DFT results

crystal & symmetry & case & functional & atomic volume [Å^3/atom] \\
\hline
Mn1 Nb1 Ta1 & Imma & spin-paired calculation & GGA-PBEsol & 15 \\